First-principles data

| Crystal | System | Theory | Remark | Result |
|---|---|---|---|---|
| a-In–Ga–Zn–O with cation ratio In:Ga:Zn = 3:1:1 | O atom (bonded to 3 In at 2.05 to 2.09 Å), quenched sample no. 2, free of defects | LAK on r2SCAN geometries | such values missed their lab check; a learned potential made the glass | electric quadrupole coupling constant C_Q of the O-17 nucleus 3.23 MHz |
| Ga2O3 in the amorphous state | O atom (bonded to 3 Ga; 3.03 Å from the defect) at an O vacancy (charge +2; the missing O was bonded to 3 Ga; nearest metals Ga at 2.3 Å, Ga at 2.4 Å, Ga at 2.7 Å, Ga at 3.0 Å and Ga at 3.3 Å) | HSE06 on r2SCAN geometries | such values missed their lab check; a learned potential made the glass | electric quadrupole coupling constant C_Q of the O-17 nucleus 4.29 MHz |
| amorphous GaZnO_x (Ga/Zn = 1/5) | O atom (neighbours Zn at 1.83 Å (which has 3 O), Zn at 1.89 Å (5 O), Zn at 1.94 Å (4 O); 3.22 Å from the defect) at an O vacancy (charge +2; the missing O was bonded to 4 Zn; nearest metals Zn at 2.3 Å, Zn at 2.7 Å, Zn at 2.8 Å, Zn at 3.4 Å and Zn at 3.7 Å) | LAK on r2SCAN geometries | such values missed their lab check; a learned potential made the glass | electric quadrupole coupling constant C_Q of the O-17 nucleus 3.23 MHz; asymmetry parameter η of the electric field gradient tensor 0.64 |
| amorphous In-Ga-Zn oxide (In:Ga:Zn = 1:2:1) | O atom (bonded to 2 Ga and 1 Zn; 2.56 Å from the defect) at interstitial H (charge -1; as H on metal; nearest metals In at 1.8 Å, Ga at 2.2 Å, Ga at 2.7 Å, Zn at 3.1 Å and In at 3.1 Å) | LAK on r2SCAN geometries | such values missed their lab check; a learned potential made the glass; usually not the lowest form at this charge | electric quadrupole coupling constant C_Q of the O-17 nucleus 4.23 MHz |
| reduced-density amorphous InGaZnO4 (ρ = 5.53 g cm⁻³) | O atom (bonded to 1 In, 1 Ga and 1 Zn; 3.72 Å from the defect) at an O vacancy holding one H (charge +1; as H on metal; the missing O was bonded to 2 In and 1 Zn; nearest metals In at 1.9 Å, In at 2.0 Å, In at 3.2 Å, Zn at 3.4 Å and In at 3.4 Å) | HSE06 on r2SCAN geometries | such values missed their lab check; a learned potential made the glass; includes a lasting rearrangement of the glass | electric quadrupole coupling constant C_Q of the O-17 nucleus 3.56 MHz |
| amorphous InGaO_x (In/Ga = 2/1) | O atom (bonded to 2 In and 1 Ga at 1.94 to 2.14 Å), quenched sample no. 1, free of defects | HSE06 on r2SCAN geometries | such values missed their lab check; a learned potential made the glass | electric quadrupole coupling constant C_Q of the O-17 nucleus 4.27 MHz |
| amorphous In-Ga-Zn oxide (In:Ga:Zn = 5:1:3) | O atom (bonded to 3 In and 1 Zn; 2.71 Å from the defect) at interstitial H (charge -1; as H on metal; nearest metals Zn at 1.6 Å, Zn at 1.7 Å, Zn at 2.9 Å, In at 2.9 Å and Ga at 3.0 Å) | HSE06 on r2SCAN geometries | such values missed their lab check; a learned potential made the glass; usually not the lowest form at this charge | electric quadrupole coupling constant C_Q of the O-17 nucleus -1.35 MHz |
| amorphous In-Ga-Zn oxide (In:Ga:Zn = 2:1:2) | O atom (bonded to 3 In and 1 Zn at 1.98 to 2.27 Å), defect-free, quenched sample 1 | r2SCAN meta-GGA | such values missed their lab check; a learned potential made the glass | electric quadrupole coupling constant C_Q of the O-17 nucleus 1.28 MHz; asymmetry parameter η of the electric field gradient tensor 0.08 |
| amorphous InGaO_x (In/Ga = 1/1) | O atom (bonded to 1 In and 2 Ga; 3.46 Å from the defect) at an O vacancy holding one H (charge -1; as H on metal; the missing O was bonded to 3 In and 1 Ga; nearest metals Ga at 1.7 Å, In at 1.8 Å, In at 2.5 Å, Ga at 3.6 Å and Ga at 3.7 Å) | LAK on r2SCAN geometries | such values missed their lab check; a learned potential made the glass; metals trap two of the electrons, and in HSE06 such forms are almost never as stable as charge +1 | electric quadrupole coupling constant C_Q of the O-17 nucleus 4.45 MHz |
| a-In–Ga–Zn–O with cation ratio In:Ga:Zn = 2:2:1 | O atom (bonded to 1 In and 2 Ga at 1.86 to 2.09 Å), quenched sample no. 3, free of defects | HSE06 on r2SCAN geometries | such values missed their lab check; a learned potential made the glass | electric quadrupole coupling constant C_Q of the O-17 nucleus 3.04 MHz |
| amorphous GaZnO_x (Ga/Zn = 2/1) | O atom (bonded to 2 Ga and 1 Zn; 2.83 Å from the defect) at an O vacancy holding one H (charge -1; as H on metal; the missing O was bonded to 2 Ga and 1 Zn; nearest metals Ga at 1.4 Å, Zn at 1.5 Å, Ga at 2.1 Å, Zn at 3.1 Å and Ga at 3.3 Å) | r2SCAN meta-GGA | such values missed their lab check; a learned potential made the glass; metals trap two of the electrons, and in HSE06 such forms are almost never as stable as charge +1 | electric quadrupole coupling constant C_Q of the O-17 nucleus 4.97 MHz; asymmetry parameter η of the electric field gradient tensor 0.47 |
| amorphous InZnO_x (In/Zn = 1/2) | O atom (bonded to 2 In and 2 Zn; 2.95 Å from the defect) at interstitial H (charge -1; as a hydroxyl; nearest metals Zn at 2.4 Å, In at 2.4 Å, In at 2.8 Å, Zn at 3.0 Å and In at 3.0 Å) | r2SCAN meta-GGA | such values missed their lab check; a learned potential made the glass; it may ionize in a larger cell; metals trap two of the electrons, and in HSE06 such forms are almost never as stable as charge +1; the sign means little, as η is near 1 | electric quadrupole coupling constant C_Q of the O-17 nucleus 1.18 MHz; asymmetry parameter η of the electric field gradient tensor 0.94 |